Simulation summary

At the r²SCAN+rVV10 level, the etch step (*Ge)2GeBr2 + HBr(g) → (*Ge)GeBr3 + *GeH (HBr breaking the Ge-Ge back bond; once the site has reacted with 1 HBr) on H-covered Ge(111) with one adatom bound to each topmost Ge (1.25 nm² surface cell) shows a length of the new Ge-Br bond in the product of 2.36 Å and a length of the new Ge-H bond in the product of 1.53 Å.